Computed values

Task: estimate the r2SCAN result for glassy Si–As–Te–Se (18 at.% Si, 19 at.% As, 18 at.% Te and 45 at.% Se) (remark: a learned potential made the glass).
Answer: total dielectric constant (electronic + ionic) 10.2